Within GGA-PBEsol, tetragonal Cu₅AgP [P4/mmm] (strained +4.5% in shear between [110] and [001]) is found to have a computed E_g of 0.0 eV.
CrVF6 [R-3] was studied in HSE06, where its maximum site-projected spin moment equals 2.885 μB.
rhombohedral TiZr₃S₆Se₂ [R3̄m] was studied in r²SCAN, where its modulus of rigidity (Hill average) equals 29.63 GPa, its E_VRH equals 73.10 GPa, its stiffness matrix element C11 equals 83.34 GPa, its stiffness matrix element C12 equals 24.72 GPa and its stiffness matrix element C13 equals 23.82 GPa.
Within r2SCAN+rVV10, rutile SnO2 [P42/mnm] (-3% biaxial strain in the (100) plane) is found to have a hole effective mass m_h* harmonically averaged over directions of 1.834 m_0, an E_strain of 19.13 meV atom⁻¹ and a mean in-plane stress σ_∥ (positive = tensile) of -8.468 GPa.
Within GGA-PBEsol, tetragonal DyCuNiGe₂ [I4̄m2] is found to have a crystallographic density D_x of 8.907 g/cc, an average nearest-neighbor distance of 2.512 Å, a unit-cell parameter a of 4.007 Å, a c-axis lattice parameter of 9.987 Å and a mean distance between the dysprosium site and the 16 closest atoms of 3.146 Å.
Pb2MnWO6 [P21/c] was studied in HSE06 (remark: not the ground state; doubtful), where its hole effective mass m_h* harmonically averaged over directions equals 0.836 m_0.
hexagonal nitrogen [P6₃/mmc] was studied in LDA, where its hole effective mass m_h* harmonically averaged over directions equals 2.523 m_0.
Ba2MgMoO6 [Fm-3m] was studied in WC (remark: doubtful: it includes the strain energy of another functional's geometry), where its ΔH_f equals -2.8 eV atom⁻¹.
Within LDA, Hf2ZrS5Se [P3m1] is found to have an atomic volume of 21 Å^3/atom.
tetragonal YV₂Ru₃ [P4/mmm] was studied in MACE-MPA-0 (machine-learned potential), where its compression modulus equals 172 GPa.
Within OFR2, monoclinic silver aluminum telluride [Cm] (remark: doubtful: it includes the strain energy of another functional's geometry) is found to have an energy relative to the I4̄2d ordering of 115.8 meV atom⁻¹.
In3AlP3As [P3m1] (-0.75% biaxial strain in the (0001) plane) was studied in r2SCAN+D4, where its CBM effective mass equals 0.11 m_0.
tetragonal carbon diselenide [P4₂/mnm] was studied in PET-OMAD-S+D3(BJ) (machine-learned potential) (remark: doubtful: it relaxed to a cell whose proportions differ from the given one's by over 8%), where its atomic volume equals 26 Å^3/atom.
Within r²SCAN, rhombohedral Cd₄ZnSTe₄ [R3m] is found to have a unit-cell parameter a of 4.475 Å, a c-axis lattice parameter of 55.02 Å, a crystallographic density D_x of 5.521 g/cc and an average nearest-neighbor distance of 2.693 Å.
Within LDA, monoclinic platinum diselenide [P2₁/c] is found to have a computed direct band gap of 1.085 eV.
Within r²SCAN, cubic NbVCl₆ [Fm3̄m] is found to have an electronic DOS in a window of about ±0.2 eV centered on the Fermi energy of 0.536 states/eV per atom, a spin polarization around the Fermi energy of -99.30 % and a maximum site-projected spin moment of 2.518 μB.
Within evGW0@PBEsol, Ga3Al2P4Sb [Imm2] (+4.5% biaxial strain in the (001) plane, other dimensions held) is found to have a computed direct band gap of 1.361 eV.
orthorhombic tridymite (SiO2) [C2221] (+0.8% biaxial strain in the (010) plane) was studied in MACE-MPA-0 (machine-learned potential), where its E_strain equals 0.352 meV atom⁻¹ and its mean in-plane stress σ_∥ (positive = tensile) equals 0.439 GPa.
Ta3Tl2S6 [R32] was studied in PET-MAD-S 1.6 (machine-learned potential), where its atomic volume equals 22 Å^3/atom.
cubic Ag₆PO₅Br [F4̄3m] was studied in GGA-PBEsol, where its crystallographic density D_x equals 6.719 g/cc, its average nearest-neighbor distance equals 2.067 Å, its unit-cell parameter a equals 9.392 Å and its mean distance between the silver site and the 3 closest atoms equals 2.270 Å.
ZrNbF6 [Fm-3m] was studied in MS0 (remark: doubtful: a missing or small moment may come from starting with too little spin, or none), where its ΔH_f equals -3.0 eV atom⁻¹.
Within GGA-PBEsol, rhombohedral LuSiO [R3̄m] is found to have a 193 nm extinction coefficient of 1.920.
orthorhombic barium indate was studied in r²SCAN, where its CBM effective mass equals 0.27 m_0.
tetragonal Ti₂CoNi [I4/mmm] was studied in r²SCAN, where its atomic volume equals 13 Å^3/atom.
monoclinic TiMo₂Si₃Ge₃ [C2] (+2.4% strain along [010], no Poisson relaxation) was studied in GGA-PBEsol, where its computed E_g equals 0.0 eV.
monoclinic C₆Br₆ [P2₁/c] was studied in HSE06+D3(BJ), where its computed direct band gap equals 3.571 eV.
Within r²SCAN, orthorhombic CsCrS₂ [Immm] (without spin polarization) is found to have an electronic DOS in a window of about ±0.4 eV centered on the Fermi energy of 0.843 states/eV per atom and a ΔE vs. ferromagnetic start of 449.3 meV per Cr atom.
Within PBEsol+D3(BJ), triclinic Pb₂SnSi₃C₆ [P1] is found to have an electronic DOS in a window of about ±0.4 eV centered on the Fermi energy of 0.119 states/eV per atom.
tetragonal ZnRhSi₂ [P4/nmm] (+3% uniaxial deformation along [010]) was studied in HSE06, where its electronic DOS in a window of about ±0.2 eV centered on the Fermi energy equals 0.246 states/eV per atom, its E_strain equals 0.584 meV atom⁻¹ and its uniaxial tensile stress (negative in compression) equals 0.982 GPa.
Within MS2, cubic perovskite BaSiO3 [Pm-3m] (remark: doubtful) is found to have a hole effective mass m_h* harmonically averaged over directions of 0.899 m_0.
Nb8Au [I4/mmm] (+2% biaxial strain in the (001) plane) was studied in r²SCAN, where its unit-cell parameter a equals 9.934 Å, its c-axis lattice parameter equals 3.331 Å, its crystallographic density D_x equals 9.498 g/cc, its average nearest-neighbor distance equals 2.847 Å, its distance from niobium to the closest atom in its first coordination shell equals 2.812 Å and its d_max from Nb to its first coordination shell equals 3.365 Å.
Within r²SCAN, monoclinic ordered CdS₀.₂Te₀.₈ [C2/m] is found to have an atomic volume of 27 Å^3/atom.